First-principles data

We ran strained cells' stresses (r2SCAN) on In2ZnGeN4 (I-42m, no. 121) and found that its longitudinal elastic constant cl (input to AMSET) is 254 GPa. We ran strained cells' stresses (r2SCAN+rVV10) on Cd2ZnTe3 (Cc) and found that its longitudinal elastic constant cl (input to AMSET) is 69 GPa. We ran strained cells' stresses (r2SCAN+rVV10) on Cu2Ga2Te3S (C2) and found that its longitudinal elastic constant cl (input to AMSET) is 104 GPa. We ran strained cells' stresses (r2SCAN+rVV10) on ZrSr4N4 (P-1, no. 2) and found that its longitudinal elastic constant cl (input to AMSET) is 119 GPa. When In2SrAs2 (P2/m, no. 10) is calculated with strained cells' stresses (r2SCAN), the longitudinal elastic constant cl (input to AMSET) is 88 GPa. When Cd2MgS3 (Cmc2_1, no. 36) is calculated with strained cells' stresses (r2SCAN+rVV10), the longitudinal elastic constant cl (input to AMSET) is 85 GPa. When As2Se2S (C2/m, no. 12) is calculated with strained cells' stresses (r2SCAN+rVV10), the longitudinal elastic constant cl (input to AMSET) is 52 GPa. We ran strained cells' stresses (r2SCAN) on Te2O5 (tellurium pentoxide) (P2_1, no. 4) and found that its longitudinal elastic constant cl (input to AMSET) is 112 GPa.